PW91 gives α-cristobalite SiO2 (space group P41212) (remark: doubtful: it includes the strain energy of another functional's geometry) a relative energy vs. the P6222 polymorph of -11.08 meV per atom.
rSCAN gives α-MoSi2 (space group I4/mmm) (remark: doubtful: it includes the strain energy of another functional's geometry) a relative energy vs. the P6222 polymorph of -32.34 meV per atom.
PBE+D3(BJ) gives cassiterite (tin(IV) oxide) (remark: doubtful: it includes the strain energy of another functional's geometry) a relative energy vs. the P6222 polymorph of -489.4 meV per atom.
SevenNet-0 (machine-learned potential) gives tungsten silicide (space group P6/mmm, #191) a relative energy vs. the P6222 polymorph of 421.7 meV per atom.